Calculated properties

AlN(0001), with NH2 on three in four of the top Al atoms and NH3 on the rest, after replacing 3.0 NH2 per nm² by Cl, 1.00 nm² cell
functional: HSE06//r2SCAN+rVV10
remark: the polar slab has an unscreened field
valence band maximum of the slab's upper half relative to vacuum: -6.31 eV

initially bare β-Si3N4(10-10), after replacing 2 N by 3 O at 2.3 places per nm², 1.32 nm² cell
functional: HSE06//r2SCAN+rVV10
remark: a rebuilt layer, which a real surface needn't reach
valence band maximum of the slab's upper half relative to vacuum: -7.65 eV
E_CBM − E_vac for the slab's top half: -2.91 eV

Cl-substituted, OH-terminated amorphous SiO2 (rearranged, 1.4 OH nm⁻² replaced), surface area of 1.45 nm² per cell
functional: HSE06//r2SCAN+rVV10
remark: one patch of a glass that a learned potential made
valence band maximum of the slab's upper half relative to vacuum: -9.16 eV
E_CBM − E_vac for the slab's top half: -1.66 eV

initially clean m-HfO2(001) after O → 2 Br exchange at 0.9 O/nm² (rearranged structure), surface area of 1.05 nm² per cell
functional: HSE06//r2SCAN+rVV10
valence band maximum of the slab's upper half relative to vacuum: -8.29 eV
E_CBM − E_vac for the slab's top half: -3.05 eV